Simulation summary

slab of InP(001)-2×2 with an adlayer of H atoms, reaction P2(g) → P2* (adsorption of a growth species), one H on each dimer, 1.39 nm² cell; rev-vdW-DF2//r2SCAN+rVV10 (remark: not checked against measurements); adsorption energy (negative if bound): -0.78 eV
AlMe3 adsorbed on bare Cu2O(111), coverage 0.81 per nm², intact; r2SCAN+rVV10 (remark: not checked against measurements; at best metastable, as a reacted form is lower in r2SCAN+rVV10); adsorption energy referenced to ½ (AlMe3)2: -1.86 eV
AlMe2Cl adsorbed on bare Si0.5Ge0.5(100), with buckled dimers (p(2×2)), undissociated, 0.82 molecules/nm²; HSE06-D3//r2SCAN+rVV10 (remark: the same calculation in r2SCAN+rVV10 missed its lab check; one random arrangement of the alloy; at best metastable, as a reacted form is lower in r2SCAN+rVV10); adsorption energy relative to half a free dimethylaluminium chloride molecule, [AlMe2Cl]2: -1.25 eV
AlCl₃ on F/H-terminated AlN(101̄0) (one F atop every surface Al, one H atop every surface N), undissociated, 1.08 molecules/nm²; HSE06-D3//r2SCAN+rVV10 (remark: not checked against measurements); energy of adsorption from half an isolated Al₂Cl₆ molecule: -0.75 eV
one HCl molecule on suspended single-layer h-BN with a tetravacancy (one N plus its three neighbors) whose 6 edge atoms are substituted with O; RPBE-D3(0) on r2SCAN+rVV10 geometries (remark: r2SCAN+rVV10 missed its lab check on the few such cases measured); adsorption energy at the physisorption minimum (negative for binding): -0.340 eV
atomic C on the Al/Co-terminated CoAl(110) surface, 1.5 C atoms/nm², most stable site; rev-vdW-DF2 (remark: this method missed its lab check on pure metals); energy change for decomposition of gaseous CH₄ into adsorbed C and 2 H₂(g) (negative if energy is released): 1.59 eV
silicon atom adsorbed on the Al termination of Al₃Ta(110), lowest-energy site at a coverage of 1.4 Si/nm²; r2SCAN+rVV10 on rescaled rev-vdW-DF2 geometries (remark: the same calculation in rev-vdW-DF2 missed its lab check on pure metals; metastable, as a structure with a displaced host atom lies lower); adsorption energy (Si taken from solid Si, negative if exothermic): 0.65 eV
one H2 molecule on free-standing monolayer 1H-WSe2 with two Se vacancies, one in each face and as close as they can be; HSE06-D3(BJ) on r2SCAN+rVV10 geometries (remark: r2SCAN+rVV10 missed its lab check on the few such cases measured; the molecule can also react with the sheet); adsorption energy at the physisorption minimum (negative for binding): -0.115 eV
AlCl3 adsorbed on bare Si(100), with buckled dimers (p(2×2)), coverage 0.85 per nm², intact; rev-vdW-DF2//r2SCAN+rVV10 (remark: the same calculation in r2SCAN+rVV10 missed its lab check); energy of adsorption from half an isolated Al₂Cl₆ molecule: -1.43 eV
AlMe2Cl adsorbed on GaAs(100)-(2×2), ending in As-S pairs, undissociated, 0.78 molecules/nm²; rev-vdW-DF2//r2SCAN+rVV10 (remark: not checked against measurements); adsorption energy relative to half a free dimethylaluminium chloride molecule, [AlMe2Cl]2: -0.52 eV
slab of GaP(001)-2×2 with an adlayer of H atoms, reaction P2(g) → P2* (adsorption of a growth species), one H on each dimer, 1.18 nm² cell; rev-vdW-DF2//r2SCAN+rVV10 (remark: not checked against measurements); adsorption energy (negative if bound): -0.53 eV
one molecule of HF on freestanding holey graphene with one carbon hexagon removed and the 6 C atoms bordering the hole exchanged for O; rev-vdW-DF2 on r2SCAN+rVV10 geometries (remark: r2SCAN+rVV10 missed its lab check on the few such cases measured); adsorption energy at the physisorption minimum (negative for binding): -0.265 eV